GGA-PBEsol run on ordered BaS0.25Se0.75 (space group P4/mmm), lattice fixed to that of Sr4SSe3 finished: frequency of the lowest Γ-point optical mode (negative values denote imaginary frequencies) = 27.27 cm-1